DFT results

| crystal | system | functional | remark | lowest unoccupied eigenvalue of the reacted slab, referenced to the vacuum level, with no gas-phase products present [eV] |
|---|---|---|---|---|
| (111) surface of silicon with every outermost atom terminated by a single hydrogen atom | etch step (*Si)GeHCl2 + H2O(g) → *SiH + GeHCl2(OH)(g) (H2O breaking the last Ge-Si back bond), 1.15 nm² cell | HSE06-D3(BJ)//r2SCAN+rVV10 | its k-points omit Γ, so the gap may be too wide | -3.46 |
| (111) surface of germanium with every outermost atom terminated by a single hydrogen atom | etch step (*Ge)SiHF2 + HCl(g) → *GeH + SiHClF2(g) (HCl breaking the last Si-Ge back bond), 1.25 nm² cell | HSE06-D3(BJ)//r2SCAN+rVV10 | its k-points omit Γ, so the gap may be too wide | -3.05 |